DFT results

formula & symmetry & system & measured & functional & remark & result \\
\hline
MgSeO$_{4}$·3H$_{2}$O & P2$_{1}$3 & - & - & r2SCAN meta-GGA & - & volume 9 Å³/atom \\
ordered Hf$_{0.5}$Ti$_{0.5}$S$_{3}$ & Pm & - & - & HSE06 hybrid DFT & - & calculated energy band gap 1.5 eV \\
AlGaCs$_{2}$Se$_{4}$ & C2 & (010) facet & - & r2SCAN meta-GGA & - & surface energy 0.1 J/m² \\
Hf2Zr2C2O2N & R-3m & - & - & r2SCAN meta-GGA & - & bulk modulus B$_{0}$ 228 GPa \\
Eu$_{4}$La$_{5}$Ca$_{2}$K & P$\bar{3}$m1 & - & - & r2SCAN+rVV10 & - & bulk modulus B$_{0}$ 17 GPa \\
Al$_{4}$InZnAs$_{5}$Te & Pmc2$_{1}$ & carriers: holes & - & HSE06 with spin-orbit coupling where it matters, averaged at 300 K, over all directions & - & ⟨m$_{h}$*⟩ (HSE06) 0.54 m_0 \\
SiOS$_{3}$ & P3$_{1}$ & - & - & r2SCAN meta-GGA & - & magnetic moment 0.0 μB per atom \\
MoIn$_{23}$As$_{8}$Te$_{24}$ & Cm & - & - & r2SCAN+rVV10 & the magnetic order is undecided & magnetic moment 0.1 μB per atom \\
CoMn$_{2}$ & I4/mmm & - & - & r2SCAN meta-GGA & - & D$_{calc}$ 7.45 g/cm³; crystal binding energy relative to isolated atoms 3.96 eV atom⁻¹; density of states at the Fermi level 0.151 per eV per atom \\
InRa$_{2}$Sb$_{2}$F & P4$_{2}$/mcm & - & - & HSE06 hybrid DFT & - & calculated direct gap E$_{g}$^dir 1.58 eV; calculated fundamental gap including spin–orbit effects 1.20 eV \\
Sc$_{2}$CO & I4$_{1}$/amd & - & - & r2SCAN meta-GGA & - & D$_{calc}$ 4.12 g/cm³; crystal binding energy relative to isolated atoms 6.77 eV atom⁻¹; density of states at the Fermi level 0.031 per eV per atom \\
NiCu$_{2}$Ge & Pmmn & (021) facet, slab: large & - & the study of adsorption in BEEF-vdW (on RPBE's structures) & - & BEEF-vdW ensemble uncertainty in the H adsorption energy 0.09 eV; BEEF-vdW ensemble uncertainty in the S adsorption energy 0.16 eV; spread of the difference between the H* and S* binding energies across the BEEF-vdW ensemble 0.11 eV \\
ZnCu$_{2}$Pt & P4/mmm & - & - & r2SCAN+rVV10 & - & shear modulus of elasticity 76 GPa; Young modulus 202 GPa \\
Al$_{13}$AsP$_{10}$Se$_{3}$ & P3 & (12$\bar{3}$0) facet & - & r2SCAN+rVV10 & may be polar & surface energy 1.0 J/m² \\
Mo$_{3}$TlTe$_{3}$ & P6$_{3}$/m & - & - & r2SCAN+rVV10, with faces that a learned potential relaxed and DFT didn't & - & E$_{f}$ (5 nm NP, from slabs relaxed by MLIP, not DFT) -0.242 eV atom⁻¹ \\
MnV2O4 & Fd-3m & - & density 4.76 g/cm³ (cubic spinel, pycnometry) & SCAN & - & D$_{calc}$ 4.84 g/cm³ \\